Calculated properties

Compound & Space group & Case & Functional & Remark & Result & experiment \\
\hline
orthorhombic Co1 Fe1 & Cmmm & - & DFT (PBE) & - & mean density of states in a window of roughly ±0.2 eV centred on EF 0.854 states/eV per atom; average Fermi velocity 3.597 10⁵ m/s; spin polarization P close to the Fermi level -61.58 %; largest single-site spin moment (m_max) 2.540 μ_B & Co1 Fe1 (ordered CsCl type, Pm-3m): ordered moment = 3.05 μB (for Fe, approximate) \\
cubic perovskite BaNbO3 & Pm-3m & +4.5% shear strain between [110] and [001] & PW91 & - & mean density of states in a window of roughly ±0.2 eV centred on EF 0.251 states/eV per atom & - \\
A15 trivanadium silicide & Pm-3n & -3% isotropic strain within the (111) plane & r2SCAN meta-GGA & - & mean density of states in a window of roughly ±0.2 eV centred on EF 1.214 states/eV per atom; strain energy per atom 21.37 meV/atom; mean in-plane stress σ∥ (positive = tensile) -10.51 GPa & - \\
tetragonal Hf1 Se4 Sn1 & P-4m2 & pressurized to 2 GPa & rSCAN & - & mean density of states in a window of roughly ±0.2 eV centred on EF 0.143 states/eV per atom & - \\
trigonal Al2 Ga1 & P-3m1 & +3% uniaxial deformation along [0001], cell otherwise fixed & PBEsol+SOC & - & mean density of states in a window of roughly ±0.2 eV centred on EF 0.390 states/eV per atom; average Fermi velocity 14.34 10⁵ m/s & - \\
BiRuAl2O6 & R3 & - & LAK & - & mean density of states in a window of roughly ±0.2 eV centred on EF 0.403 states/eV per atom; spin polarization P close to the Fermi level -100 %; largest single-site spin moment (m_max) 0.804 μ_B & - \\
hcp platinum & P6_3/mmc & - & DFT (PBE) & - & mean density of states in a window of roughly ±0.2 eV centred on EF 2.015 states/eV per atom; average Fermi velocity 3.524 10⁵ m/s & - \\
tetragonal C2 F1 V3 & P-4m2 & - & DFT (PBE) & - & mean density of states in a window of roughly ±0.2 eV centred on EF 0.838 states/eV per atom; spin polarization P close to the Fermi level 18.54 %; largest single-site spin moment (m_max) 0.654 μ_B & - \\
trigonal C1 Mo1 Nb1 Si1 & P3m1 & - & DFT-LDA & - & mean density of states in a window of roughly ±0.2 eV centred on EF 0.699 states/eV per atom; average Fermi velocity 2.765 10⁵ m/s & - \\
hexagonal Ge1 Ni3 Pd3 Si2 & P-6 & - & TPSS & - & mean density of states in a window of roughly ±0.2 eV centred on EF 0.258 states/eV per atom & - \\
V2SeS & Pmmn & -0.8% biaxial strain in the (010) plane & DFT (PBE) & - & mean density of states in a window of roughly ±0.2 eV centred on EF 0.843 states/eV per atom & - \\
cubic titanium(III) phosphide & Fm-3m & - & DFT (PBEsol) & - & mean density of states in a window of roughly ±0.2 eV centred on EF 0.625 states/eV per atom; average Fermi velocity 5.241 10⁵ m/s; Voigt–Reuss–Hill shear modulus 88.57 GPa; VRH-averaged elastic modulus E 221.5 GPa; elastic constant C11 361.4 GPa; elastic constant C12 40.99 GPa & - \\
tetragonal Cd2 Se2 Sn1 Te1 & I4/mmm & - & DFT-LDA & - & mean density of states in a window of roughly ±0.2 eV centred on EF 0.237 states/eV per atom & - \\
monoclinic Au1 Cu3 Sn4 & P2/m & +1.5% isotropic strain within the (001) plane & PW91 & - & mean density of states in a window of roughly ±0.2 eV centred on EF 0.330 states/eV per atom & - \\
NiAl2 & Immm & -2.4% biaxial strain in the (001) plane, other dimensions held & RPBE & - & mean density of states in a window of roughly ±0.2 eV centred on EF 0.281 states/eV per atom; average Fermi velocity 7.405 10⁵ m/s; strain energy per atom 13.49 meV/atom; mean in-plane stress σ∥ (positive = tensile) -6.548 GPa & - \\
Ag4Te3 & R-3m & - & RPBE & - & mean density of states in a window of roughly ±0.2 eV centred on EF 0.554 states/eV per atom & - \\
rhombohedral Fe1 N2 V1 & R-3m & - & DFT (PBEsol) & - & mean density of states in a window of roughly ±0.2 eV centred on EF 0.844 states/eV per atom; average Fermi velocity 2.575 10⁵ m/s & - \\
monoclinic Al1 Fe1 O6 Sc2 & C2/m & - & WC & - & mean density of states in a window of roughly ±0.2 eV centred on EF 0.260 states/eV per atom; spin polarization P close to the Fermi level -64.20 % & - \\
tetragonal Hf1 Se5 W1 & I4mm & - & LAK & - & mean density of states in a window of roughly ±0.2 eV centred on EF 0.560 states/eV per atom & - \\
tetragonal Cd1 O4 Sn3 & P4mm & - & PBE+D2 & - & mean density of states in a window of roughly ±0.2 eV centred on EF 0.067 states/eV per atom & - \\
monoclinic Pt1 Te4 V1 & P2/m & +3% isotropic strain within the (100) plane & r²SCAN+rVV10 & - & mean density of states in a window of roughly ±0.2 eV centred on EF 0.480 states/eV per atom; spin polarization P close to the Fermi level 27.15 %; largest single-site spin moment (m_max) 1.922 μ_B & - \\
trigonal C3 Ge2 Si4 Ta1 & P3m1 & pressurized to 0.5 GPa & DFT-LDA & - & mean density of states in a window of roughly ±0.2 eV centred on EF 0.298 states/eV per atom & - \\
fluorite-type nickel disilicide & - & - & RPBE+SOC & - & mean density of states in a window of roughly ±0.2 eV centred on EF 0.296 states/eV per atom; average Fermi velocity 6.561 10⁵ m/s & - \\
Fe & Fm-3m & - & DFT-LDA & doubtful & mean density of states in a window of roughly ±0.2 eV centred on EF 1.573 states/eV per atom; average Fermi velocity 3.890 10⁵ m/s; Voigt–Reuss–Hill shear modulus 197.6 GPa; VRH-averaged elastic modulus E 497.9 GPa; elastic constant C11 504.4 GPa; elastic constant C12 266.4 GPa & Fe (bcc, Im-3m): shear modulus = 81.6 GPa; Fe (α, Im-3m): Young's modulus = 210 GPa (293 K) \\